At the GGA-PBEsol level, Cu3Au-type ZnPt3 (on the lattice of MnPt3) (remark: without LO-TO splitting) shows a top optical phonon of 200 cm⁻¹. According to r2SCAN meta-GGA, nickel nitride (Ni3N) (No. 182) (-1.2% biaxial strain in the (10-10) plane) has a lowest optical phonon at the zone centre (negative if imaginary) of 142.2 cm⁻¹. According to GGA-PBEsol, Sn2Si3Se6 (No. 5) has a volume of 22.9 Å³ per atom. At the HSE12s level, TaTi2SiC4 (No. 156) (at 4.5 GPa) shows a volume of 12.2 Å³ per atom. According to PET-OMAD-S (machine-learned potential), rock-salt magnesium selenide (-4.5% uniaxial strain along [111], other dimensions held) has an energy relative to the unstrained cell of 15.89 meV/atom and a uniaxial stress, positive in tension of -5.747 GPa. According to HSE06 hybrid DFT, calcium indate (CaIn2O4) (No. 11) has a computed band gap of 3.54 eV. Measurements on CaIn2O4 (Pnma) find a band gap of 3.2 eV (powder, approximate, RuO2-loaded photocatalyst). At the HSE06 hybrid DFT level, V3Mo3Ni2 (No. 155) (remark: doubtful: the cell isn't fully relaxed) shows an energy of formation of -0.05 eV per atom. At the GGA-PBEsol level, Zr2InZn6 (No. 191) shows a density of states within about 0.2 eV of the Fermi level of 0.519 states/eV per atom, a shear modulus (Hill average) of 44.46 GPa, a Young's modulus (Hill average) of 115.7 GPa, an elastic constant C11 of 171.5 GPa, an elastic constant C12 of 61.62 GPa and an elastic constant C13 of 78.64 GPa. At the rev-vdW-DF2 level, Pb3S2Se (No. 15) shows a computed smallest direct gap of 0.518 eV. According to HSE06 hybrid DFT, Al3GaPSb3 (No. 38) has a computed band gap of 0.42 eV. According to MACE-MPA-0 (machine-learned potential), Sr3ZnGe3Si2 (P-62m) (remark: without LO-TO splitting) has a top optical phonon of 217 cm⁻¹. According to r2SCAN+rVV10, Ba2Zn4AlGaPb2 (No. 38) has a volume of 24.3 Å³ per atom. According to GGA-PBEsol, Ag2TeF6 (No. 162) (remark: doubtful: it relaxed to a cell whose proportions differ from the given one's by over 8%) has a computed band gap of 1.50 eV. According to GFN1-xTB (tight binding), InGa5As6 (No. 157) (-1.5% uniaxial strain along [11-20]) has a lowest optical phonon at the zone centre (negative if imaginary) of 39.52 cm⁻¹. At the PET-OMAD-S (machine-learned potential) level, HfZr3C2N2 (No. 65) shows a bulk modulus of 233 GPa. At the RS-DDH level, pyrite-type GeN2 (Pa-3) (+1% biaxial strain in the (001) plane) shows a computed smallest direct gap of 4.095 eV. At the rev-vdW-DF2 level, IrPdCuGa (F-43m) (+2% biaxial strain in the (001) plane, other dimensions held) shows a computed band gap of 0.00 eV. According to HSE06 hybrid DFT, Mg2NiZn3 (R-3m) has a volume of 15.4 Å³ per atom. According to r2SCAN meta-GGA, InSbV2O8 (No. 3) has a computed smallest direct gap of 2.771 eV. At the PET-OMAD-S+D3(BJ) (machine-learned potential) level, SrZnSi2N4 (No. 82) shows a volume of 11.4 Å³ per atom. At the WC level, PtNiCuAl3 (No. 156) shows a density of states within about 0.2 eV of the Fermi level of 0.251 states/eV per atom. According to r2SCAN meta-GGA, CsBaSb (No. 129) has a computed band gap of 1.29 eV. At the r2SCAN meta-GGA level, CsK4CuO2Se (No. 123) (+1.5% uniaxial strain along [001]) shows a volume of 29.3 Å³ per atom. According to GGA-PBEsol, Cs4Na2Li2TeSe3 (No. 42) (at 4.5 GPa) has a lowest optical phonon at the zone centre (negative if imaginary) of 50.67 cm⁻¹. According to HSE06 hybrid DFT, ZnAlBO4 (No. 82) (+1.6% biaxial strain in the (001) plane) has a computed band gap of 5.93 eV. According to WC, MgCd3Rh4Ge2 (No. 8) has a computed band gap of 0.00 eV. According to GGA-PBEsol, Sn5C (No. 187) has a density of states within about 0.4 eV of the Fermi level of 0.367 states/eV per atom. According to r2SCAN meta-GGA, HfNbN (No. 65) has an energy of formation of -1.15 eV per atom. At the GGA-PBEsol level, CaAu2Ge2 (No. 139) (on the lattice of CaPd2Ge2) shows a density of states within about 0.2 eV of the Fermi level of 0.267 states/eV per atom, a Drude plasma energy (mean over directions) of 5.779 eV, a Drude plasma energy (in the basal plane) of 5.345 eV, a Drude plasma energy (along c) of 6.562 eV, a resistivity times mean free path, ρλ (mean over directions) of 14.38 10⁻¹⁶ Ω m² and a resistivity times mean free path, ρλ (in the basal plane) of 16.64 10⁻¹⁶ Ω m². According to GGA-PBEsol, CsLiCu2Br4 (No. 23) (+1% uniaxial strain along [100]) has a lowest optical phonon at the zone centre (negative if imaginary) of 15.84 cm⁻¹, a mean electronic relative permittivity of 3.343 and a long-wavelength refractive index (mean over directions) of 1.829. At the r2SCAN meta-GGA level, MgHg3S2Se2 (No. 160) shows a lowest optical phonon at the zone centre (negative if imaginary) of -117.9 cm⁻¹. According to r2SCAN meta-GGA, Mg4Mn4Si3Ge (No. 107) (+1.5% uniaxial strain along [110], other dimensions held) (remark: not the ground state; doubtful: the cells may be in different spin or electronic states, so their differences needn't come from the stated change) has a lowest optical phonon at the zone centre (negative if imaginary) of 115.7 cm⁻¹.